First-principles data

beta-Si3N4, Pd_Si, charge -2, spin 1, about Cs symmetry, nucleus: Pd with 4 N at 2.03 to 2.06 Å, part of the defect and with the most spin by HSE06 (remark: transition-metal guests' couplings missed their lab check; the orbital term is left out, and may be large) → ¹⁰⁵Pd hyperfine tensor eigenvalue of smallest absolute value 29.9 MHz, intermediate-magnitude principal value of the ¹⁰⁵Pd hyperfine tensor 58.9 MHz, palladium-105 principal hyperfine constant largest in magnitude 66.7 MHz, A_iso,cp(¹⁰⁵Pd) 20.5 MHz